compound	case	method	remark	out-of-plane E-field in the film (negative if depolarizing) [MV/cm]
shorted BaTiO3-based FeCAP (P4mm phase, (001) orientation) with Cr(001) electrodes	17 cation planes thick, ending in BaO, bcc Cr strained to fit the film, started as one domain, polarity named as it started	LDA on r2SCAN+rVV10 geometries	not checked against measurements; the film split into two opposed domains, so its polarization and field are only means; carriers spilled into the film in r2SCAN+rVV10, so barriers and fields reflect a pinned band edge, not the interface; rough, as the potential in the film isn't linear	0.0
a shorted capacitor of polar (Pca21) ZrO2 (001) between Pt(111) electrodes	8 cation planes thick, fcc Pt strained to fit the film, abrupt single-domain model, polarization counted from cubic fluorite	TASK on r2SCAN+rVV10 geometries	not checked against measurements; the electrode is strained by up to 5.3%; an electrode reconstructed	2.4
a shorted capacitor of polar (Pca21) Hf0.5Zr0.5O2 (001) between N-ended TiN(111) electrodes	8 cation planes thick, ordered alloy, rock-salt TiN strained to fit the film, abrupt single-domain model, polarization counted from cubic fluorite, with 1/2 H added for each outermost cation at its top interface, polarized away from the top interface	RPBE on r2SCAN+rVV10 geometries	not checked against measurements; an electrode reconstructed	12.6
MFM capacitor at V = 0 (film: Pca21 Hf0.5Zr0.5O2 (001), both electrodes: Mo (110))	8 cation planes thick, ordered alloy, bcc Mo strained to fit the film, abrupt single-domain model, polarization counted from cubic fluorite, with 1/6 O removed for each outermost cation at its top interface, polarized toward the top interface	r2SCAN+rVV10	not checked against measurements	0.2